RPBE ΔSCF on r2SCAN+rVV10 geometries predicts that a Sn atom (in ClSn; bonded to Cl, and to 3 Cu of the surface) of reacted SnCl4 (split into Cl2Sn (on Cu) and 2 × Cl (on Cu)) on clean Cu(111) surface (coverage 1.14 per nm²) (remark: not checked against measurements; other products may be lower) has a core-level Sn 3d5/2 binding-energy shift (relative to Sn bonded to 4 Cl in gaseous SnCl4, after adding the adsorbate-free surface's work function) of -4.46 eV. PBEsol ΔSCF on r2SCAN+rVV10 geometries predicts that a Sn atom (in C6H18N3Sn; bonded to 3 N, and to 3 O of the surface) of the adsorbed product of the step O-H* + Sn(NMe2)4 → O-Sn(NMe2)3* + HNMe2 on surface-hydroxylated m-HfO2(001) (7.6 OH_br/nm²) (coverage 0.95 per nm²) (remark: not checked against measurements; the product may have lower forms) has a core-level Sn 3d5/2 binding-energy shift (relative to Sn bonded to 4 N in gaseous Sn(NMe2)4) of -0.47 eV. HSE06 ΔSCF on r2SCAN+rVV10 geometries predicts that a Sn atom (in C6H18N3O3Sn; bonded to 3 N, and to O of the surface) of the adsorbed product of the step O-Sn(NMe2)3* + O3 → O-Sn(NMe2)2(NMeCH2-OOOH)* (earlier: Sn(NMe2)4 binds at O-H and loses NMe2 as HNMe2) on (101) face of alpha-cristobalite SiO2 carrying 4.9 hydroxyls per square nanometre as single silanols (coverage 0.61 per nm²) (remark: not checked against measurements; the product may have lower forms) has a core-level Sn 3d5/2 binding-energy shift (relative to Sn bonded to 4 N in gaseous Sn(NMe2)4) of 1.38 eV. r2SCAN ΔSCF on r2SCAN+rVV10 geometries predicts that a surface Sn atom (bonded to 5 O; 1.6 Å below the surface's top heavy atom; one of 6 alike) of bare SnO2 rutile (110) surface (remark: its lab check passed, but had no case like this; less sure, as electrons probably drifted into a level that the hole pulls down) has a core-level Sn 3d5/2 binding-energy shift (relative to the substrate's own line) of 0.83 eV and a final-state (screening) part of the Sn 3d5/2 shift (relative to the substrate's own line) of 0.05 eV. r2SCAN ΔSCF on r2SCAN+rVV10 geometries gives a Sn atom (bonded to 3 Cl, and to Ru of the surface) of intact adsorbed SnCl4 on clean RuAl(110) surface (coverage 1.00 per nm²) (remark: not checked against measurements; partly dissociated, with a bond stretched by over 18%; at best metastable, as a reacted form is lower) a core-level Sn 3d5/2 binding-energy shift (relative to Sn bonded to 4 Cl in gaseous SnCl4, after adding the adsorbate-free surface's work function) of -4.37 eV, an initial-state part of the Sn 3d5/2 shift (relative to Sn bonded to 4 Cl in gaseous SnCl4, after adding the adsorbate-free surface's work function) of -1.57 eV and a final-state (screening) part of the Sn 3d5/2 shift (relative to Sn bonded to 4 Cl in gaseous SnCl4, after adding the adsorbate-free surface's work function) of -2.80 eV. r2SCAN ΔSCF on r2SCAN+rVV10 geometries gives a Sn atom (bonded to 4 N, and to N of the surface) of intact adsorbed Sn(NMe2)4 on amorphous Si3N4 with 4.3 NH2 and 4.3 NH per nm² (coverage 0.86 per nm²) (remark: not checked against measurements; one small patch, and a learned potential made the glass; the surface is metastable, as it has a lower form; partly dissociated, with a bond stretched by over 18%; a bond of the surface opens; less sure, as electrons probably drifted into a level that the hole pulls down) a core-level Sn 3d5/2 binding-energy shift (relative to Sn bonded to 4 N in gaseous Sn(NMe2)4) of -0.50 eV and a final-state (screening) part of the Sn 3d5/2 shift (relative to Sn bonded to 4 N in gaseous Sn(NMe2)4) of -1.02 eV. r2SCAN ΔSCF on r2SCAN+rVV10 geometries predicts that a Sn atom (bonded to 4 Cl, and to Si of the surface) of intact adsorbed SnCl4 on bare NiSi(010), in the setting Pnma, whose b is the shortest axis (coverage 0.89 per nm²) (remark: not checked against measurements; the thin slab distorts; the surface is metastable, as it has a lower form; partly dissociated, with a bond stretched by over 18%; at best metastable, as a reacted form is lower) has a core-level Sn 3d5/2 binding-energy shift (relative to Sn bonded to 4 Cl in gaseous SnCl4, after adding the adsorbate-free surface's work function) of -3.75 eV, an initial-state part of the Sn 3d5/2 shift (relative to Sn bonded to 4 Cl in gaseous SnCl4, after adding the adsorbate-free surface's work function) of -0.94 eV and a final-state (screening) part of the Sn 3d5/2 shift (relative to Sn bonded to 4 Cl in gaseous SnCl4, after adding the adsorbate-free surface's work function) of -2.81 eV. r2SCAN ΔSCF on r2SCAN+rVV10 geometries gives a Sn atom (in C6H18N3Sn; bonded to 3 N, and to Ti of the surface) of reacted Sn(NMe2)4 (split into C6H18N3Sn (on Ti) and C2H6N (on Ti)) on clean TiN(100) surface (coverage 0.86 per nm²) (remark: not checked against measurements; other products may be lower) a core-level Sn 3d5/2 binding-energy shift (relative to Sn bonded to 4 N in gaseous Sn(NMe2)4, after adding the adsorbate-free surface's work function) of -2.48 eV, an initial-state part of the Sn 3d5/2 shift (relative to Sn bonded to 4 N in gaseous Sn(NMe2)4, after adding the adsorbate-free surface's work function) of -0.51 eV and a final-state (screening) part of the Sn 3d5/2 shift (relative to Sn bonded to 4 N in gaseous Sn(NMe2)4, after adding the adsorbate-free surface's work function) of -1.97 eV. PBEsol ΔSCF on r2SCAN+rVV10 geometries gives a Sn atom (in C6H18N3Sn; bonded to 3 N, and to Si of the surface) of the adsorbed product of the step Si-H* + Sn(NMe2)4 → Si-Sn(NMe2)3* + HNMe2 on Si(100)-(2×1), with one H on each dimer atom (coverage 0.85 per nm²) (remark: not checked against measurements; the product may have lower forms) a core-level Sn 3d5/2 binding-energy shift (relative to Sn bonded to 4 N in gaseous Sn(NMe2)4) of -1.30 eV. PBEsol ΔSCF on r2SCAN+rVV10 geometries gives a Sn atom (bonded to 4 O) of gaseous tetrakis(tert-butoxo)tin (Sn(OtBu)4) (isolated molecule) a core-level Sn 3d5/2 binding-energy shift (relative to Sn bonded to 4 C in gaseous SnMe4) of 0.81 eV. r2SCAN ΔSCF on r2SCAN+rVV10 geometries predicts that a Sn atom (bonded to 2 N) of gaseous bis(bis(trimethylsilyl)amido)tin (Sn(hmds)2) (isolated molecule) has a core-level Sn 3d5/2 binding-energy shift (relative to Sn bonded to 4 C in gaseous SnMe4) of 0.51 eV, an initial-state part of the Sn 3d5/2 shift (relative to Sn bonded to 4 C in gaseous SnMe4) of 0.87 eV and a final-state (screening) part of the Sn 3d5/2 shift (relative to Sn bonded to 4 C in gaseous SnMe4) of -0.36 eV. r2SCAN ΔSCF on r2SCAN+rVV10 geometries gives a Sn atom (bonded to 4 N, and to Ni of the surface) of intact adsorbed Sn(NMe2)4 on clean NiAl(110) surface (coverage 1.08 per nm²) (remark: not checked against measurements; partly dissociated, with a bond stretched by over 18%) a core-level Sn 3d5/2 binding-energy shift (relative to Sn bonded to 4 N in gaseous Sn(NMe2)4, after adding the adsorbate-free surface's work function) of -0.79 eV, an initial-state part of the Sn 3d5/2 shift (relative to Sn bonded to 4 N in gaseous Sn(NMe2)4, after adding the adsorbate-free surface's work function) of 1.59 eV and a final-state (screening) part of the Sn 3d5/2 shift (relative to Sn bonded to 4 N in gaseous Sn(NMe2)4, after adding the adsorbate-free surface's work function) of -2.38 eV. HSE06 ΔSCF on r2SCAN+rVV10 geometries gives a Sn atom (bonded to 4 O) of gaseous tetramethoxotin (Sn(OMe)4) (isolated molecule) a core-level Sn 3d5/2 binding-energy shift (relative to Sn bonded to 4 C in gaseous SnMe4) of 1.73 eV. PBEsol ΔSCF on r2SCAN+rVV10 geometries gives a Sn atom (bonded to 3 N and C) of gaseous tris(dimethylamido)(methyl)tin (SnMe(NMe2)3) (isolated molecule) a core-level Sn 3d5/2 binding-energy shift (relative to Sn bonded to 4 C in gaseous SnMe4) of 0.16 eV. PBEsol ΔSCF on r2SCAN+rVV10 geometries predicts that a Sn atom (bonded to 3 Ru of the surface) of reacted SnCl4 (split into Sn (on Ru) and 4 × Cl (on Ru)) on clean Ru(0001) surface (coverage 0.99 per nm²) (remark: not checked against measurements; other products may be lower) has a core-level Sn 3d5/2 binding-energy shift (relative to Sn bonded to 4 Cl in gaseous SnCl4, after adding the adsorbate-free surface's work function) of -5.01 eV. PBEsol ΔSCF on r2SCAN+rVV10 geometries predicts that a Sn atom (bonded to 4 N, and to O and Ir of the surface) of intact adsorbed Sn(NMe2)4 on p(2×2)-O/Ir(111) (0.25 ML, fcc hollow) (coverage 0.98 per nm²) (remark: not checked against measurements; partly dissociated, with a bond stretched by over 18%) has a core-level Sn 3d5/2 binding-energy shift (relative to Sn bonded to 4 N in gaseous Sn(NMe2)4, after adding the adsorbate-free surface's work function) of -0.37 eV. PBEsol ΔSCF on r2SCAN+rVV10 geometries gives a Sn atom (bonded to 4 N) of gaseous tetrakis(ethylmethylamido)tin (Sn(NEtMe)4) (isolated molecule) a core-level Sn 3d5/2 binding-energy shift (relative to Sn bonded to 4 C in gaseous SnMe4) of 0.06 eV. HSE06 ΔSCF on r2SCAN+rVV10 geometries gives a Sn atom (bonded to 4 Cl) of gaseous tin tetrachloride (SnCl4) (isolated molecule) a core-level Sn 3d5/2 binding-energy shift (relative to Sn bonded to 4 C in gaseous SnMe4) of 3.78 eV.